DFT results

When MnO2 (Pnnm) (element: Li) is calculated with r2SCAN+U, the average Li binding energy at interstitial sites is 3.43 eV/atom, the mean lithium intercalation potential is 3.43 V, the ΔV/V$_{0}$ on Li insertion is 7.2 %, the number of Li atoms inserted per formula unit is 0.33 and the energy of the Li-filled structure relative to competing phases is 26 meV/atom.